With r²SCAN+SOC, we obtain for Li₂SrHfF₈ (I4̄) a valence spin splitting of 1 meV and a conduction spin splitting of 16 meV.
Calculations on In₂SeS₂ (P3̄m1) with r²SCAN+SOC yield a valence spin splitting of 0.00 meV, a valence spin splitting coefficient α of 0.00 eV Å, a conduction spin splitting of 0.00 meV and a conduction spin splitting coefficient α of 0.00 eV Å.
Calculations on RbAgAl₂Br₈ (P3̄) with r²SCAN+SOC yield a valence spin splitting of 0.00 meV, a valence spin splitting coefficient α of 0.00 eV Å, a conduction spin splitting of 0.00 meV and a conduction spin splitting coefficient α of 0.00 eV Å.
With r²SCAN+SOC, we obtain for C₉H₁₂N₆O₅ (P1̄) a valence spin splitting of 0.00 meV, a valence spin splitting coefficient α of 0.00 eV Å, a conduction spin splitting of 0.00 meV and a conduction spin splitting coefficient α of 0.00 eV Å.